Relaxed structures from a DFT study of In on Ga's site at the Ga core of the perfect 60° dislocation in GaP (F-43m)

They can include metastable forms and reference structures, such as a clean host or a free molecule. Learned potentials proposed many of the starting structures, and made any amorphous part.

The defect in the dipole's cell (Ga287InP288, charge -2), relaxed in r2SCAN:
576
Lattice="18.2202 -18.9769 -0.8794 21.7806 18.9769 0.4988 0 0 15.4207" pbc="T T T"
P 23.773 -0.42 -0.232
P 22.11 -3.569 0.001
Ga 17.617 -2.767 -0.014
Ga 24.326 -2.749 0.004
P 20.061 -6.725 0.145
Ga 22.278 -5.932 0.125
P 15.467 -3.606 0.069
P 19.858 -16.205 0.19
Ga 15.488 -15.427 0.243
Ga 22.143 -15.408 0.19
P 22.299 -13.034 0.218
Ga 17.857 -12.253 0.245
Ga 24.572 -12.27 0.235
P 17.901 -9.891 0.246
P 24.623 -9.874 0.213
Ga 20.115 -9.09 0.203
P 26.882 -6.637 0.188
Ga 15.632 -5.954 0.204
Ga 29.136 -5.719 0.248
P 29.179 -3.266 0.155
P 15.646 -13.064 0.304
Ga 26.878 -9.057 0.251
P 10.664 -0.657 0.266
Ga 13.519 -9.124 0.361
P 13.468 -6.793 0.362
Ga 11.187 -2.927 0.386
Ga 31.674 -2.626 0.412
P 11.325 -9.898 0.485
P 32.343 -0.358 0.544
Ga 9.106 -6.13 0.591
P 38.918 -0.419 0.624
Ga 34.588 0.397 0.62
P 6.883 -6.778 0.698
P 9.098 -3.841 0.708
Ga 4.986 -2.744 0.843
P 35.057 2.745 0.804
Ga 33.104 6.761 0.927
P 5.527 -0.425 1.035
Ga 7.873 0.302 1.045
Ga 1.187 0.425 1.006
Ga 28.924 0.855 1.015
Ga 30.873 3.8 0.982
P 30.882 6.108 1.026
P 8.491 2.636 1.107
Ga 28.663 9.884 1.133
P 28.674 3.147 1.226
Ga 10.912 3.324 1.232
P 10.881 5.781 1.212
Ga 26.482 6.838 1.241
P 13.133 9.09 1.232
P 26.449 9.16 1.241
P 24.331 5.947 1.325
Ga 13.126 6.666 1.284
P 19.876 9.078 1.335
Ga 15.392 9.877 1.302
Ga 22.093 9.885 1.315
P 22.148 12.248 1.337
P 15.456 12.265 1.3
Ga 17.726 13.036 1.346
Ga 24.362 13.073 1.302
P 15.621 2.729 1.415
Ga 17.839 3.541 1.447
Ga 24.474 3.587 1.377
P 17.696 5.913 1.365
Ga 19.915 6.71 1.365
P 17.928 15.403 1.399
P 24.538 15.43 1.375
Ga 20.211 16.216 1.413
P 13.862 -0.51 1.498
P 22.312 2.755 1.471
Ga 16.011 0.37 1.597
P 20.509 -0.421 1.687
P 27.062 -0.317 1.691
Ga 22.679 0.404 1.676
P 18.754 -3.572 1.936
Ga 20.942 -2.767 1.9
P 25.571 -3.501 1.971
Ga 14.347 -2.81 1.978
Ga 27.818 -2.579 1.991
Ga 18.782 -15.405 2.124
Ga 21.189 -12.243 2.146
P 21.24 -9.872 2.133
Ga 23.481 -9.083 2.13
P 16.742 -6.742 2.132
P 23.445 -6.704 2.067
Ga 18.932 -5.932 2.065
Ga 25.681 -5.877 2.09
P 16.541 -16.231 2.157
P 18.95 -13.04 2.165
Ga 14.585 -12.246 2.244
P 27.998 -9.907 2.197
Ga 16.803 -9.096 2.179
P 30.268 -6.603 2.203
P 14.61 -9.903 2.274
Ga 12.37 -6.032 2.306
Ga 32.561 -5.876 2.341
P 12.257 -3.712 2.292
Ga 10.222 -9.161 2.435
P 32.725 -3.497 2.379
Ga 35.068 -2.75 2.45
P 10.201 -6.853 2.492
P 35.602 -0.42 2.551
Ga 37.874 0.399 2.558
In 30.998 0.569 2.56
Ga 5.844 -5.964 2.65
P 5.935 -3.625 2.746
Ga 8.147 -2.968 2.675
Ga 34.059 3.626 2.746
P 34.168 5.964 2.83
P 2.22 -0.394 2.929
P 31.866 2.972 2.882
P 8.767 -0.701 2.997
Ga 4.508 0.416 2.961
P 5.014 2.757 2.995
Ga 7.365 3.481 3.03
P 7.466 5.879 3.05
Ga 29.789 6.834 2.983
P 29.769 9.148 3.038
Ga 9.751 6.637 3.119
Ga 12.009 9.942 3.137
P 12.172 2.615 3.198
Ga 27.628 3.812 3.161
P 14.303 5.89 3.234
P 27.578 6.123 3.163
P 16.522 9.076 3.239
P 23.184 9.093 3.238
Ga 25.373 9.928 3.184
P 25.411 12.267 3.218
Ga 12.621 0.243 3.316
P 25.558 2.82 3.333
Ga 14.409 3.498 3.303
P 21.037 5.922 3.301
Ga 16.545 6.695 3.278
Ga 23.231 6.734 3.255
Ga 18.763 9.867 3.261
P 18.828 12.238 3.272
Ga 21.068 13.043 3.273
P 21.269 15.407 3.331
Ga 23.514 16.244 3.317
P 19 2.749 3.4
Ga 21.192 3.559 3.382
P 17.186 -0.425 3.573
P 23.834 -0.397 3.645
Ga 19.361 0.393 3.576
Ga 25.977 0.49 3.569
Ga 17.617 -2.766 3.842
P 15.468 -3.606 3.925
P 22.12 -3.558 3.856
Ga 24.338 -2.736 3.853
P 19.856 -16.204 4.044
Ga 22.142 -15.407 4.045
P 20.065 -6.72 4
P 26.883 -6.637 4.04
Ga 22.283 -5.925 3.979
P 29.175 -3.269 4.005
Ga 15.489 -15.424 4.095
P 22.299 -13.034 4.073
Ga 17.858 -12.251 4.099
Ga 24.572 -12.27 4.09
P 17.903 -9.888 4.101
P 24.623 -9.873 4.068
Ga 20.118 -9.086 4.059
Ga 26.878 -9.058 4.105
Ga 15.632 -5.954 4.059
Ga 29.137 -5.725 4.097
P 10.665 -0.657 4.121
P 15.645 -13.062 4.157
Ga 13.521 -9.123 4.216
P 13.468 -6.793 4.218
Ga 11.187 -2.927 4.241
P 11.326 -9.897 4.341
Ga 31.652 -2.635 4.316
Ga 9.106 -6.131 4.446
P 38.911 -0.418 4.478
P 32.29 -0.339 4.54
Ga 34.565 0.414 4.48
P 6.883 -6.78 4.554
P 9.098 -3.841 4.563
Ga 4.987 -2.745 4.699
P 35.052 2.755 4.652
Ga 30.898 3.831 4.827
Ga 33.111 6.764 4.779
P 5.531 -0.426 4.889
Ga 7.875 0.302 4.899
Ga 1.183 0.426 4.859
P 30.883 6.127 4.896
P 8.491 2.636 4.962
P 28.732 3.059 5.047
Ga 28.666 9.88 4.99
Ga 10.912 3.324 5.087
P 10.881 5.781 5.067
Ga 13.126 6.666 5.138
Ga 26.487 6.835 5.102
P 13.133 9.09 5.085
P 26.452 9.157 5.102
Ga 24.463 3.601 5.249
P 17.695 5.912 5.22
P 24.331 5.956 5.187
Ga 19.915 6.71 5.223
P 19.876 9.077 5.19
Ga 15.392 9.878 5.155
Ga 22.093 9.883 5.172
P 22.15 12.246 5.192
P 15.456 12.266 5.154
Ga 17.726 13.036 5.201
Ga 24.363 13.072 5.162
P 24.54 15.428 5.231
P 15.621 2.729 5.271
P 22.309 2.756 5.331
Ga 17.84 3.541 5.304
P 17.927 15.403 5.253
Ga 20.21 16.216 5.267
P 13.861 -0.511 5.354
P 20.519 -0.419 5.544
P 27.162 -0.324 5.54
Ga 16.01 0.37 5.454
Ga 22.69 0.406 5.531
Ga 29.101 0.865 5.655
P 18.757 -3.571 5.791
P 25.578 -3.499 5.826
Ga 14.346 -2.81 5.834
Ga 20.946 -2.766 5.755
P 23.449 -6.7 5.922
Ga 18.933 -5.931 5.92
Ga 25.688 -5.88 5.944
Ga 27.839 -2.63 5.862
P 16.538 -16.23 6.01
Ga 18.781 -15.404 5.979
P 18.95 -13.039 6.02
Ga 21.19 -12.241 6
P 21.242 -9.869 5.988
Ga 16.803 -9.096 6.034
Ga 23.483 -9.08 5.985
P 16.743 -6.742 5.987
Ga 14.586 -12.248 6.099
P 14.609 -9.905 6.129
P 27.998 -9.909 6.052
P 30.268 -6.608 6.056
P 12.256 -3.713 6.147
Ga 12.37 -6.034 6.162
Ga 32.564 -5.893 6.201
P 32.734 -3.517 6.245
Ga 10.223 -9.163 6.292
P 10.2 -6.855 6.348
Ga 35.073 -2.75 6.305
P 35.594 -0.415 6.405
Ga 37.873 0.401 6.413
Ga 5.844 -5.967 6.506
Ga 8.146 -2.969 6.531
Ga 31.362 0.663 6.466
P 5.934 -3.628 6.602
Ga 34.08 3.628 6.603
P 31.881 2.949 6.721
P 34.166 5.963 6.687
P 2.227 -0.392 6.777
Ga 4.512 0.417 6.812
P 5.016 2.758 6.849
P 8.765 -0.702 6.853
Ga 7.365 3.481 6.884
P 7.467 5.879 6.904
Ga 29.795 6.837 6.852
P 29.768 9.149 6.9
Ga 27.659 3.767 7.005
P 27.597 6.084 7.008
Ga 9.751 6.636 6.974
Ga 12.01 9.937 6.991
Ga 25.376 9.92 7.045
P 12.17 2.614 7.053
P 14.302 5.889 7.088
Ga 16.543 6.693 7.132
Ga 23.231 6.735 7.117
P 16.522 9.074 7.091
P 23.184 9.093 7.096
Ga 18.761 9.866 7.115
P 18.83 12.235 7.124
P 25.411 12.262 7.077
Ga 21.069 13.042 7.126
Ga 12.617 0.242 7.17
P 25.574 2.81 7.183
Ga 14.407 3.498 7.157
Ga 21.192 3.558 7.243
P 21.037 5.921 7.158
P 21.272 15.405 7.182
Ga 23.515 16.247 7.17
P 19.001 2.749 7.257
P 17.189 -0.425 7.428
Ga 19.366 0.393 7.432
Ga 26.009 0.485 7.437
P 23.864 -0.404 7.493
P 22.125 -3.557 7.712
Ga 17.617 -2.767 7.697
Ga 24.346 -2.746 7.715
Ga 22.286 -5.925 7.835
P 15.468 -3.607 7.78
P 19.859 -16.203 7.897
Ga 22.144 -15.406 7.898
P 22.3 -13.033 7.927
Ga 24.572 -12.27 7.945
P 24.623 -9.873 7.923
Ga 20.119 -9.085 7.914
P 20.067 -6.718 7.855
P 26.883 -6.639 7.897
Ga 15.631 -5.956 7.914
P 29.175 -3.285 7.87
Ga 15.493 -15.423 7.953
P 15.645 -13.061 8.014
Ga 17.859 -12.25 7.955
P 17.903 -9.887 7.957
Ga 26.878 -9.061 7.961
Ga 29.14 -5.741 7.955
P 10.662 -0.66 7.977
Ga 13.518 -9.127 8.072
P 13.467 -6.796 8.073
Ga 11.185 -2.929 8.097
P 11.323 -9.905 8.197
Ga 31.644 -2.628 8.155
Ga 9.104 -6.134 8.303
P 38.932 -0.421 8.319
Ga 34.575 0.418 8.343
P 6.881 -6.784 8.412
P 9.096 -3.844 8.419
P 32.267 -0.309 8.363
P 35.054 2.758 8.515
Ga 4.986 -2.743 8.553
Ga 33.109 6.755 8.64
P 5.53 -0.424 8.744
Ga 1.197 0.427 8.708
Ga 30.898 3.786 8.697
P 30.887 6.092 8.75
Ga 7.874 0.302 8.755
P 8.491 2.636 8.817
P 28.738 3.006 8.921
Ga 10.911 3.324 8.942
P 10.88 5.779 8.922
P 13.133 9.087 8.94
Ga 28.664 9.877 8.85
P 24.337 5.944 9.041
Ga 13.126 6.664 8.993
Ga 26.503 6.795 8.959
P 19.873 9.077 9.045
P 26.458 9.127 8.954
Ga 15.394 9.867 9.011
Ga 22.089 9.885 9.027
P 22.148 12.248 9.047
P 15.462 12.252 9.007
Ga 24.36 13.079 9.013
P 15.618 2.728 9.125
Ga 24.482 3.589 9.117
P 17.693 5.911 9.074
Ga 19.911 6.71 9.077
Ga 17.73 13.032 9.053
P 17.937 15.398 9.102
P 24.538 15.433 9.084
Ga 20.219 16.214 9.119
P 13.858 -0.513 9.207
P 22.322 2.752 9.184
Ga 17.836 3.541 9.158
Ga 16.005 0.369 9.305
P 20.532 -0.418 9.393
P 27.175 -0.336 9.42
Ga 22.71 0.403 9.386
P 18.758 -3.57 9.645
Ga 20.947 -2.766 9.611
P 25.58 -3.504 9.687
Ga 14.344 -2.812 9.688
Ga 27.845 -2.642 9.735
Ga 29.103 0.847 9.699
Ga 18.787 -15.403 9.833
P 21.242 -9.87 9.844
Ga 23.483 -9.081 9.841
P 16.743 -6.743 9.842
P 23.449 -6.701 9.778
Ga 18.933 -5.931 9.775
Ga 25.688 -5.884 9.803
P 16.547 -16.229 9.864
P 18.952 -13.038 9.875
Ga 21.191 -12.241 9.856
P 27.998 -9.91 9.908
Ga 16.803 -9.096 9.89
P 30.27 -6.612 9.915
Ga 14.586 -12.248 9.958
P 14.609 -9.906 9.985
Ga 12.368 -6.037 10.017
Ga 32.567 -5.896 10.042
P 12.255 -3.716 10.002
Ga 10.22 -9.169 10.149
P 32.742 -3.52 10.074
P 10.198 -6.86 10.203
Ga 35.085 -2.756 10.153
P 35.644 -0.426 10.233
Ga 37.905 0.401 10.249
Ga 31.403 0.666 10.348
Ga 5.842 -5.963 10.36
Ga 8.145 -2.968 10.386
P 5.933 -3.624 10.456
Ga 34.082 3.629 10.471
P 34.166 5.962 10.549
P 2.225 -0.392 10.634
P 31.884 2.951 10.604
P 8.765 -0.701 10.708
Ga 4.511 0.417 10.669
P 5.015 2.758 10.704
Ga 7.365 3.481 10.739
Ga 29.796 6.815 10.709
P 7.466 5.879 10.759
Ga 9.751 6.636 10.829
P 29.768 9.132 10.752
Ga 12.01 9.934 10.848
P 12.17 2.614 10.908
Ga 27.69 3.715 10.928
P 14.301 5.888 10.944
P 27.606 6.045 10.871
P 16.523 9.07 10.948
P 23.182 9.091 10.946
Ga 25.371 9.926 10.882
P 25.409 12.266 10.923
Ga 12.618 0.242 11.026
P 25.582 2.789 11.048
Ga 14.407 3.497 11.013
P 21.035 5.921 11.009
Ga 16.544 6.691 10.988
Ga 23.23 6.732 10.969
Ga 18.761 9.865 10.971
P 18.83 12.235 10.981
Ga 21.068 13.044 10.982
P 21.272 15.407 11.039
Ga 23.516 16.248 11.026
P 19 2.749 11.107
Ga 21.192 3.557 11.093
P 17.184 -0.427 11.275
Ga 19.359 0.392 11.275
Ga 26.018 0.458 11.333
P 23.86 -0.408 11.351
P 15.466 -3.609 11.634
P 22.121 -3.561 11.567
Ga 17.615 -2.768 11.551
Ga 24.342 -2.75 11.577
P 20.065 -6.72 11.71
Ga 22.283 -5.928 11.691
P 29.184 -3.285 11.73
P 19.859 -16.203 11.753
Ga 15.498 -15.423 11.809
Ga 22.144 -15.407 11.755
P 22.3 -13.034 11.783
Ga 17.86 -12.251 11.81
Ga 24.572 -12.271 11.8
P 17.903 -9.888 11.812
P 24.623 -9.874 11.778
Ga 20.118 -9.086 11.769
Ga 26.878 -9.06 11.817
P 26.882 -6.64 11.755
Ga 15.63 -5.957 11.769
Ga 29.14 -5.737 11.813
P 10.663 -0.659 11.832
P 15.649 -13.062 11.869
Ga 13.515 -9.13 11.928
P 13.465 -6.798 11.928
Ga 11.186 -2.928 11.951
Ga 31.668 -2.653 11.993
P 11.32 -9.909 12.054
P 32.402 -0.375 12.134
Ga 9.105 -6.132 12.156
P 38.927 -0.419 12.178
Ga 34.655 0.402 12.175
P 6.881 -6.78 12.262
P 9.097 -3.842 12.273
Ga 4.985 -2.743 12.409
P 35.066 2.752 12.371
Ga 33.099 6.748 12.501
P 5.528 -0.424 12.601
Ga 7.873 0.302 12.61
Ga 1.193 0.426 12.566
Ga 30.859 3.765 12.585
P 30.879 6.077 12.612
P 8.49 2.636 12.673
Ga 28.663 9.881 12.697
Ga 10.911 3.324 12.798
P 10.88 5.78 12.778
Ga 13.126 6.664 12.849
Ga 26.484 6.83 12.784
P 13.133 9.088 12.797
P 26.45 9.153 12.791
P 28.729 2.934 12.861
P 17.695 5.911 12.93
P 24.333 5.942 12.889
Ga 19.914 6.709 12.932
P 19.875 9.077 12.9
Ga 15.393 9.87 12.864
Ga 22.091 9.885 12.88
P 22.148 12.248 12.902
P 15.46 12.254 12.858
Ga 17.728 13.033 12.909
Ga 24.361 13.074 12.867
P 24.538 15.431 12.94
P 15.621 2.729 12.98
P 22.313 2.754 13.033
Ga 17.839 3.54 13.012
Ga 24.479 3.582 12.972
P 17.935 15.4 12.959
Ga 20.217 16.216 12.975
P 13.862 -0.51 13.063
P 20.504 -0.424 13.236
Ga 16.011 0.37 13.16
Ga 22.671 0.401 13.224
P 27.179 -0.338 13.289
P 18.753 -3.574 13.5
P 25.57 -3.511 13.544
Ga 14.346 -2.81 13.543
Ga 20.941 -2.769 13.464
P 23.444 -6.707 13.634
Ga 18.93 -5.933 13.63
Ga 27.828 -2.624 13.578
P 16.545 -16.23 13.723
Ga 18.785 -15.405 13.69
P 18.951 -13.04 13.731
Ga 21.19 -12.243 13.711
P 21.24 -9.873 13.699
Ga 16.801 -9.098 13.744
Ga 23.48 -9.085 13.696
P 16.741 -6.744 13.697
Ga 25.68 -5.885 13.66
Ga 14.585 -12.251 13.812
P 14.608 -9.907 13.84
P 27.997 -9.909 13.764
P 30.267 -6.608 13.773
Ga 12.37 -6.032 13.872
Ga 32.566 -5.9 13.897
P 12.256 -3.712 13.857
P 32.743 -3.532 13.929
Ga 29.098 0.788 13.889
Ga 10.222 -9.16 14.002
Ga 35.08 -2.753 14.01
Ga 31.449 0.582 14.036
P 10.201 -6.853 14.057
P 35.638 -0.425 14.111
Ga 37.897 0.398 14.116
Ga 5.843 -5.965 14.214
Ga 8.146 -2.968 14.241
P 5.934 -3.625 14.311
Ga 34.068 3.619 14.324
P 31.889 2.899 14.45
P 34.168 5.956 14.402
P 2.22 -0.392 14.492
Ga 4.507 0.417 14.526
P 8.766 -0.701 14.563
P 5.014 2.757 14.56
Ga 7.364 3.481 14.595
P 7.466 5.879 14.615
Ga 29.783 6.84 14.552
P 29.768 9.153 14.602
Ga 27.642 3.842 14.714
P 27.568 6.143 14.707
Ga 9.751 6.636 14.685
Ga 12.008 9.938 14.704
Ga 25.375 9.921 14.74
P 12.171 2.615 14.763
P 14.303 5.889 14.8
Ga 16.544 6.695 14.844
Ga 23.233 6.733 14.819
P 16.521 9.076 14.804
P 23.184 9.092 14.801
Ga 18.762 9.867 14.826
P 18.828 12.237 14.837
P 25.411 12.263 14.779
Ga 21.068 13.044 14.838
Ga 12.62 0.243 14.881
P 25.582 2.786 14.892
Ga 14.409 3.498 14.868
Ga 21.192 3.556 14.947
P 21.038 5.921 14.864
P 21.269 15.408 14.897
Ga 23.513 16.246 14.882
P 19 2.748 14.964
P 17.188 -0.425 15.135
Ga 19.364 0.393 15.136
Ga 25.922 0.412 15.129
